Simulation summary

amorphous oxide of In and Ga in the atomic ratio 2:1, H atom (neighbours In at 1.95 Å (which has 5 O), In at 1.97 Å (5 O); nearest O at 2.59 and 2.67 Å) at an O vacancy holding one H (charge +1; as H on metal; the missing O was bonded to 4 In; nearest metals In at 2.2 Å, In at 2.2 Å, In at 2.5 Å, In at 2.6 Å and Ga at 3.6 Å) by LAK on r2SCAN geometries (remark: such values missed their lab check, which had only other elements; a learned potential made the glass) => quadrupolar coupling C_Q(²H) -0.033 MHz, asymmetry ηQ of the quadrupole coupling tensor 0.85